Simulation summary

When Au₂Si (space group Cmcm) is calculated with optB88-vdW, the DOS within ~0.2 eV of E_F is 0.207 states/eV per atom.
When BiAs3S6 (space group Pmc21) is calculated with vdW-DF-cx (remark: doubtful: it includes the strain energy of another functional's geometry), the formation energy is -0.3 eV/atom.
We ran r2SCAN+D3(BJ)-ATM on Ga₂Ag₂LaSr (space group P-3m1) (+2.4% uniaxial strain along [11-20]) (remark: doubtful) and found that its strain energy per atom is 1.369 meV per atom.
We ran MACE-MPA-0 (machine-learned potential) on Ba2ZrTiO6 (space group Fm-3m) (+1.5% uniaxial strain along [111], other dimensions held) and found that its strain energy per atom is 2.673 meV per atom and its σ_uniaxial (tensile > 0) is 3.962 GPa.